Crystal & Space group & Case & Theory & E_strained − E_unstrained [meV atom⁻¹] & Axial stress under uniaxial loading (tensile positive) [GPa] \\
\hline
As2 Li1 O7 Sc1 & C2, monoclinic & +2.4% uniaxial strain along [100], other dimensions held & PET-OMAD-S (machine-learned potential) & 2.866 & 2.981 \\